amorphous Al2O3 on amorphous InGa3Zn2O8, Ga atom (bonded to 4 O at 1.81 to 1.90 Å; 0.5 Å into the amorphous InGa3Zn2O8 from the interface) in a stack
functional: HSE06 ΔSCF
remark: atoms' shifts narrowly missed their lab check; one small model of the interface
gallium 2p binding energy minus its average over the interior of the amorphous InGa$_{3}$Zn$_{2}$O$_{8}$ layer: 0.10 eV

amorphous In-Ga-Zn oxide (In:Ga:Zn = 2:1:1), Ga atom (neighbours O at 1.83, 1.87 and 1.89 Å; H at 1.60 Å; nearest metal Ga at 3.14 Å; 1.6 Å from the defect) at interstitial H (charge -1; as H on metal; nearest metals Ga at 1.6 Å, In at 2.1 Å, Ga at 2.9 Å, Ga at 3.3 Å and Ga at 3.7 Å)
functional: r2SCAN ΔSCF
remark: not checked against measurements; a learned potential made the glass; usually not the lowest form at this charge; includes a lasting rearrangement of the glass; without the cell's charged background, about 0.2 eV higher per unit of positive charge
core-electron binding energy shift ΔCEBE of Ga 2p from the Ga mean in the defect-free film: -0.32 eV

a-In–Ga–Zn–O with cation ratio In:Ga:Zn = 1:3:6, Ga atom (with a share of the trapped electrons; neighbours O at 1.84, 1.87 and 1.93 Å; nearest metal Ga at 2.37 Å; 5.21 Å from the defect) at an O vacancy holding one H (charge -1; as H on metal; the missing O was bonded to 1 Ga and 3 Zn; nearest metals Ga at 1.8 Å, Zn at 1.9 Å, Zn at 2.2 Å, Zn at 2.6 Å and Zn at 3.3 Å)
functional: r2SCAN ΔSCF
remark: not checked against measurements; a learned potential made the glass; metals trap two of the electrons, and in HSE06 such forms are almost never as stable as charge +1; without the cell's charged background, about 0.2 eV higher per unit of positive charge
core-electron binding energy shift ΔCEBE of Ga 2p from the Ga mean in the defect-free film: -0.54 eV

beta-gallium sesquioxide, $\mathrm{O_{i}}$–$\mathrm{O_{i}}$, charge +2, on the O site with 3 Ga at 1.84 to 1.94 Å, atom: Ga with 4 O at 1.79 to 2.08 Å, 2.6 Å from the defect
functional: r2SCAN ΔSCF
remark: such values missed their lab check, which had only other elements
ΔE$_{B}$(Ga 2p) relative to the same site in the perfect lattice: 1.39 eV
Ga 2p XPS chemical shift vs. the mean of all gallium sites in the defect-free crystal: 1.43 eV
initial-state Ga 2p binding-energy shift with respect to the corresponding site in the pristine crystal: 1.44 eV
screening contribution to the Ga 2p binding-energy shift with respect to the corresponding site in the pristine crystal: -0.05 eV

a-In–Ga–Zn–O with cation ratio In:Ga:Zn = 1:2:1, Ga atom (with a share of the trapped electrons; neighbours O at 1.88, 1.90 and 1.94 Å; nearest metal Ga at 2.52 Å; 1.66 Å from the defect) at an O vacancy (charge 0; the missing O was bonded to 3 Ga; nearest metals Ga at 1.5 Å, Ga at 1.7 Å, Ga at 2.6 Å, Ga at 3.4 Å and Zn at 3.4 Å)
functional: HSE06 ΔSCF on r2SCAN geometries
remark: not checked against measurements; a learned potential made the glass
core-electron binding energy shift ΔCEBE of Ga 2p from the Ga mean in the defect-free film: -0.26 eV

a-In–Ga–Zn–O with cation ratio In:Ga:Zn = 1:3:2, metal with a share of the trapped electrons at an O vacancy holding one H (charge -1; with two electrons trapped on metals)
functional: LAK ΔSCF on r2SCAN geometries
remark: not checked against measurements; a learned potential made the glass; without the cell's charged background, about 0.2 eV higher per unit of positive charge; some sites may ionize in a larger cell; some sites aren't minima in HSE06; some sites include a lasting rearrangement of the glass; most sites are probably less stable than at charge +1
ΔE$_{B}$(Ga 2p) relative to the Ga average in the defect-free film (mean of 14 sites where the atom is Ga): -0.60 eV
lower end of the range of Ga 2p binding-energy shifts ΔE$_{b}$ at 14 Ga sites (zero at the Ga mean of the film without defects): -1.36 eV
shift in Ga 2p core-electron binding energy (ΔCEBE) from the Ga average of the film without defects, maximum of 14 gallium sites: 0.09 eV

amorphous gallium zinc oxide with an atomic Ga:Zn ratio of 1:1, Ga atom (with a share of the trapped electrons; neighbours O at 1.83, 1.90 and 1.95 Å; nearest metal Ga at 2.38 Å; 2.29 Å from the defect) at an O vacancy holding one H (charge -1; as H on metal; the missing O was bonded to 3 Ga; nearest metals Ga at 1.8 Å, Ga at 1.9 Å, Ga at 2.3 Å, Zn at 3.1 Å and Zn at 3.2 Å)
functional: HSE06 ΔSCF on r2SCAN geometries
remark: not checked against measurements; a learned potential made the glass; metals trap two of the electrons, and in HSE06 such forms are almost never as stable as charge +1; without the cell's charged background, about 0.2 eV higher per unit of positive charge
core-electron binding energy shift ΔCEBE of Ga 2p from the Ga mean in the defect-free film: -0.46 eV

Al$_{0.25}$Ga$_{0.75}$N(0001)–Al$_{2}$O$_{3}$ interface structure, Ga atom (bonded to 3 N at 1.94 Å; 2.0 Å from the defect's centre; 6.0 Å into the Al0.25Ga0.75N from the interface at the Ga face (0001) of Al0.25Ga0.75N) at an N vacancy (charge +1; 6.1 Å into the Al0.25Ga0.75N from the interface at the N face (000-1) of Al0.25Ga0.75N) in a stack
functional: HSE06 ΔSCF
remark: atoms' shifts narrowly missed their lab check; one small model of the interface; the glass has partly ordered
Ga 2p CLS vs. the same atom with the defect absent: 0.60 eV